vdW-DF3-opt1 gives T′-La2CuO4 [I4/mmm] (+1% equibiaxial strain in (001)) a density of states within about 0.2 eV of the Fermi level of 0.156 states/eV per atom, an energy relative to the unstrained cell of 2.584 meV/atom and a mean in-plane stress, positive in tension of 3.180 GPa.